Calculated properties

We ran DFT (PBEsol) on GaIn2K (F-43m, cubic) (remark: doubtful: the cell and its end members may not have kept one structure) and found that its excess enthalpy over a mechanical mixture of Fm-3m KIn3 and Fm-3m KGa3 is -5.797 meV per atom.